Crystal & Symmetry & Theory & Remark & avg. Fermi velocity v_F [10⁵ m/s] \\
\hline
PtAgCu2 & P4/mmm & revPBE & doubtful & 8.340 \\